Calculated properties

H–O bond scission of OH* to H* + O* over Mo(111) was studied in harmonic transition-state theory on rev-vdW-DF2 (remark: this method missed its lab check on barriers), where its log10 of the rate constant of the forward reaction in s⁻¹ at 200 °C equals 5.6, its log10 of the rate constant of the forward reaction in s⁻¹ at 300 °C equals 7.0, its log10 of the rate constant of the forward reaction in s⁻¹ at 400 °C equals 7.9 and its log10 kb (s⁻¹ per site, unit coverages) at 300 °C equals 0.8.